First-principles data

crystal & method & remark & calculated Tauc gap [eV] & refractive index at 633 nm \\
\hline
amorphous P$_{2}$O$_{5}$/Y$_{2}$O$_{3}$-doped SiO$_{2}$ (6.7 mol% P$_{2}$O$_{5}$ and 5.6 mol% Y$_{2}$O$_{3}$) & r2SCAN with HSE06's shift & a learned potential made the glass & 7.04 & 1.537 \\